Calculated properties

DFT (r2SCAN) run on Pt2TaZn in P4/mmm finished: shear modulus = 97.6 GPa, Young's modulus = 255 GPa